Simulation summary

Ni4Au2Si7 (C2/m), (001) surface, 14.9 Å film by LDA (remark: doubtful: it includes the strain energy of another functional's geometry) → specific surface energy 2.3 J/m^2